LAK ΔSCF on r2SCAN geometries gives a Zn atom (neighbours O at 1.95, 1.99 and 2.03 Å; H at 1.65 Å; nearest metal Ga at 2.74 Å; 1.65 Å from the defect) at an O vacancy with one H 2.1 Å away (charge -1; as H on metal; the missing O was bonded to 2 Ga and 1 Zn; the metals nearest to the vacant site are Ga at 1.4 Å, Ga at 1.4 Å, Zn at 1.9 Å, Ga at 3.8 Å and In at 3.8 Å) in a-InGaZnO4 at a low density of 5.24 g/cm³ (remark: not checked against measurements; a learned potential made the glass; metals trap two of the electrons, and in HSE06 such forms are almost never as stable as charge +1; without the cell's charged background, about 0.2 eV higher per unit of positive charge) a core-electron binding energy shift ΔCEBE of Zn 2p from the Zn mean in the defect-free film of -0.01 eV.

LAK with a full core hole on r2SCAN geometries predicts that an O atom (neighbours Zn at 1.89 Å (which has 4 O), Zn at 1.92 Å (4 O), Zn at 1.95 Å (4 O), Zn at 2.39 Å (5 O)) in amorphous In-Zn mixed oxide with a molar In-to-Zn ratio of 1:5 (defect-free quenched configuration #2, spectral broadening 1 eV, measured ZnO peak used as the energy calibration standard) (remark: such values missed their lab check; a learned potential made the glass) has an O K-edge XANES onset energy at σ = 0.25 Mb of 531.71 eV, an O K-edge XAS intensity-weighted average energy (IWAE, 528–548 eV) of 538.41 eV, an E_peak (O K-edge XAS, peak 1 of 2) of 533.9 eV and a position of the 2nd of 2 oxygen K-edge absorption peaks of 537.3 eV.

PW6B95-D3(BJ)//ωB97X-D3(BJ) predicts that the gas-phase reaction Ir(Me-amd)(CO)2 + HI → IrH(Me-amd)I(CO)2 (Me-amd: N,N'-dimethylacetamidinate) (remark: the same calculation in ωB97M-V missed its lab check on activation energies) has a H(TS) − H(separated reactants) at 298 K on the singlet (S = 0) surface of -6.9 kJ/mol.

RPBE predicts that a dangling bond of C3≡Si• type near the SiO2/4H-SiC(1-100) interface (0.2 Å into the 4H-SiC from interface 1, total charge 0, reaction: Si• + HF → Si-F + H) (remark: one path at one site in one model; not checked against measurements) has a ΔE of reaction, isolated reactants to isolated products of -0.10 eV.

r2SCAN+rVV10 on rev-vdW-DF2 geometries predicts that an ordered monolayer of the aminosilane C10H16F9NSi (O-H* + R-SiMe2(NMe2) → O-SiMe2R* + HNMe2, R = 1H,1H,2H,2H-perfluorohexyl) on α-quartz SiO2(0001) with a surface concentration of geminal silanols of 9.7 × 10¹⁴ cm⁻² (remark: this kind of calculation missed its lab check) has a coverage Γ of lowest E per molecule (tested at 1.95, 2.44 and 3.25) of 1.95 molecules/nm².

LDA on PBEsol geometries gives randomly placed Nb atoms on Mo sites in Mo (molybdenum) (Im-3m) (defect-to-lattice-site ratio 25.0:100) a DOS at EF of 0.52 states/(eV atom).

RPBE//rev-vdW-DF2 gives MoO2Cl2* → MoO2Cl* + Cl* on O-precovered, Si-terminated Mo3Si(110) (11.8 O/nm²) (supercell area of 1.35 nm²) (remark: the surface itself rearranges; the layer rearranges into a higher form than its reference, and a lower one may exist; it may split as it lands; the layer has a lower arrangement that the search missed; the reactant is unbound in this method, so this means little) an intrinsic activation energy of the surface step, from the adsorbed reactant of 0.74 eV.

binary-encounter-Bethe (BEB) theory on G0W0 levels//ωB97X-D3(BJ) gives gaseous Ta(NtBu)H3 (name: (tert-butylimido)trihydridotantalum) (remark: not checked against measurements) a 10 eV total electron ionisation (EI) cross-section of 0.0337 Å², a 12 eV total electron ionisation (EI) cross-section of 0.783 Å², a 15 eV total electron ionisation (EI) cross-section of 3.34 Å², a 20 eV total electron ionisation (EI) cross-section of 8.27 Å², a 30 eV total electron ionisation (EI) cross-section of 14.8 Å² and a 50 eV total electron ionisation (EI) cross-section of 19.6 Å².